Computed values

## trigonal Ga6N5As (space group P3m1, no. 156), neutral Ga-site vacancy (site 6 of 6), vs. pure elements, 36 atoms/cell
DFT-PBEsol results
formation energy: -1.86 eV

## trigonal Zn3SSeTe (space group P3m1, no. 156), neutral Zn-site vacancy (next to 3 Se and 1 Te), biaxial ε∥ = +0.75%, (0001) plane in the ordered lattice's basis, cell size 24 atoms, μi at pure-element values
DFT-PBE results
remark: doubtful
formation energy: 2.44 eV

## In6PAs5 (space group P3m1), neutral H interstitial, 36-atom cell, from the pure elements
optB88-vdW results
remark: doubtful: it includes the strain energy of another functional's geometry
formation energy: 1.55 eV

## ZnSnN2 (space group R3m), neutral Zn vacancy, 28-atom cell, from the pure elements
PET-OMat-S (machine-learned potential) results
formation energy: 4.30 eV

## HfSSe, neutral Se vacancy in a sheet, 36-atom cell, from the pure elements
PET-OMat-S (machine-learned potential) results
formation energy: 2.61 eV

## rhombohedral LuLaPt2Bi2 (space group R3m, no. 160), neutral Bi-site vacancy (10-fold site), vs. pure elements, 24 atoms/cell
PET-OMat-S (machine-learned potential) results
formation energy: 2.66 eV

## rhombohedral ordered Cd0.5Zn0.5Se (space group R3m, no. 160), neutral Se-site vacancy (next to 3 Cd and 1 Zn), in-plane biaxial strain of +2%, (0001) orientation (pseudocubic {111}), 28-atom simulation cell, elemental phases as reference
PBE+D3 results
remark: doubtful: it includes the strain energy of another functional's geometry
formation energy: 2.27 eV

## Ta4ZnSiC2 (space group P-6m2), neutral N interstitial, 32-atom cell, from the pure elements
DFT-PBEsol results
formation energy: -0.99 eV

## orthorhombic TiNbB2 (space group Amm2, no. 38), neutral B-site vacancy (site 2 of 2), vs. pure elements, 28 atoms/cell
LAK results
remark: doubtful: it includes the strain energy of another functional's geometry
formation energy: 3.29 eV

## orthorhombic Mg14ZnAl (space group Amm2, no. 38), neutral Mg-site vacancy (site 3 of 7), vs. pure elements, 32 atoms/cell
DFT-PBEsol results
remark: doubtful: it includes the strain energy of another functional's geometry
formation energy: 0.88 eV

## zinc-blende InN, neutral Cu interstitial, 32-site supercell, μ_N at the N-rich limit
DFT-PBEsol results
remark: doubtful
formation energy: 2.38 eV

## cubic ordered Mg0.25Zn0.75Te (space group P-43m, no. 215), neutral H interstitial, vs. pure elements, 32 atoms/cell
DFT-PBE results
formation energy: 1.73 eV

## InGa2N3 (space group P3m1), neutral N vacancy (site 3 of 6), 36-atom cell, from the pure elements
PET-OMat-S (machine-learned potential) results
formation energy: 2.27 eV

## orthorhombic NbWGeSi3 (space group Amm2, no. 38), neutral Si-site vacancy (next to 3 Ge, 3 Nb, 2 Si and 2 W), vs. pure elements, 36 atoms/cell
PET-OMAD-S (machine-learned potential) results
formation energy: 2.33 eV

## maslovite (PtBiTe), neutral antisite Te on the Pt sublattice, vs. pure elements, 24 atoms/cell
DFT-r2SCAN results
formation energy: 2.29 eV

## Ga4PAsSb2 (space group P3m1), neutral As-on-Sb antisite (site 2 of 2), 32-atom cell, from the pure elements
MACE-MPA-0 (machine-learned potential) results
formation energy: -0.43 eV

## 2H-WSSe, neutral Se-site vacancy, vs. pure elements, 24 atoms/cell
DFT (LDA) results
remark: doubtful: it includes the strain energy of another functional's geometry
formation energy: 3.35 eV

## rhombohedral ScGaAl2O6 (space group R3, no. 146), neutral Sc-site vacancy, vs. pure elements, 40 atoms/cell
DFT-PBEsol results
remark: doubtful: it includes the strain energy of another functional's geometry
formation energy: 13.06 eV

## C14 Mg2Y (space group P63/mmc), neutral Y-on-Mg antisite (site 1 of 2), 36-atom cell, Y-rich
MACE-MPA-0 (machine-learned potential) results
formation energy: 0.31 eV

## trigonal TaWSSe3 (space group P3m1, no. 156), neutral antisite S on the W sublattice, vs. pure elements, 24 atoms/cell
MS2 results
remark: doubtful: it includes the strain energy of another functional's geometry
formation energy: 5.73 eV

## cubic WO3, neutral native W interstitial, 32-site supercell, μ_O at the O-rich limit
WC results
remark: doubtful: it includes the strain energy of another functional's geometry
formation energy: 12.55 eV

## ScInSi2O7 (space group C2), neutral O vacancy (site 3 of 4), 33-atom cell, from the pure elements
DFT-PBE results
remark: doubtful: it includes the strain energy of another functional's geometry
formation energy: 4.82 eV

## ZnLa2TiO6 (space group R-3), neutral O vacancy, 30-atom cell, from the pure elements
DFT-PBE results
formation energy: 4.85 eV

## orthorhombic Na3AgS2 (space group Ibam, no. 72), neutral antisite Ag on the Na sublattice (site 1 of 2), vs. pure elements, 24 atoms/cell
DFT-PBE results
remark: doubtful: it includes the strain energy of another functional's geometry
formation energy: 1.75 eV